Calculated properties

1. TaWMo₂N₄ in C2, No. 5, neutral V_{N} (next to 3 Mo, 2 Ta and 1 W), supercell of 24 atoms: HSE electronic density of states near the Fermi level (within about 0.4 eV) 0.309 states/eV per atom
2. ferroelectric LiNbO3 in R3c, Br substituting for O, 1 in 24: GGA-PBEsol substitutional energy 4.60 eV
3. IrAlF₆ in R3̄, No. 148, Mn_{Ir}, 1-in-4 replacement: mBEEF total spin magnetic moment of the cell 4 μ_B, maximum site-projected spin moment 4.101 μ_B
4. Li₂BaSiSTe₂Se in Cm, No. 8: r²SCAN electron effective mass 0.40 m_0
5. PdAuBi₆(112̄0) slab in R3̄, No. 148, 10.5 Å thick: r²SCAN γ_surf 0.45 J/m2
6. Cs₂PdSeTe in Imm2, No. 44, neutral Pd_{Te}, supercell of 35 atoms: r2SCAN+D3(BJ)-ATM theoretical largest energy gap near the Fermi level 1.060 eV, theoretical highest occupied to lowest unoccupied eigenvalue gap 1.060 eV
7. Fe₅Ge₃ in P6₃/mcm, No. 193: PBEsol+DMFT largest long-lived d-shell local moment in the paramagnetic state 1.796 μ_B, maximum instantaneous local moment of a d shell 2.344 μ_B
8. MgCdHg₂Se₄ in I4̄2m, No. 121, Zn_{Cd}, 1-in-4 replacement: HSE theoretical largest energy gap near the Fermi level 1.117 eV, theoretical highest occupied to lowest unoccupied eigenvalue gap 1.117 eV
9. epsilon-InSe in P6̄m2, No. 187, Au_{Se} (site 1 of 2), 1-in-16 replacement: vdW-DF-C09 (remark: doubtful: it includes the strain energy of another functional's geometry) substitutional energy 2.36 eV
10. Mn2Fe2Co in Fmmm, (010) surface, 7.9 Å film: HSE theoretical bandgap energy 0.00 eV
11. MoP₂ in Cmc2₁, No. 36, Rh_{Mo}, 1-in-12 replacement: optB88-vdW (remark: doubtful: it includes the strain energy of another functional's geometry) substitutional energy 1.10 eV
12. KAsSeO₆ in P312, No. 149: r²SCAN mean atomic volume 13.6 Å³/atom
13. Hf₈AlGaGe₂B₄ in Imm2, No. 44: optPBE-vdW (remark: doubtful: it includes the strain energy of another functional's geometry) alloy formation enthalpy from the P6̄m2 parent compounds Hf₄GaGeB₂ and Hf₄AlGeB₂ 2.099 meV per atom
14. Cu₃BiSe₄(010) slab in Pmn2₁, No. 31, 13.7 Å thick: HSE theoretical bandgap energy 0.00 eV
15. Zn4STe2Se in Pm: GGA-PBEsol formation energy per atom -0.52 eV/atom
16. Cs₂PtF₄Cl₂ in I4/mmm, No. 139, Ba_{Cs}, 1-in-8 replacement: GGA-PBEsol (remark: doubtful) total spin magnetic moment of the cell 0.331 μ_B, maximum site-projected spin moment 0.035 μ_B